Within DD-PBE0 on HSE06 geometries, O on N's site next to interstitial H in h-BN in P63/mmc (at the measured lattice, charge +1, spin 1/2, about Cs symmetry, nucleus: B with 1 H at 1.35 Å, 2 N at 1.45 Å and 1 O at 1.55 Å, 1.35 Å from the atom with the most spin) is found to have an isotropic ¹¹B hyperfine coupling constant of 1.05 MHz, a b(¹¹B) (A∥ = a + 2b) of 12.8 MHz, a nuclear quadrupole coupling constant of ¹¹B of -2.18 MHz and a spin density integrated over the atom's Voronoi cell of 0.053 electrons.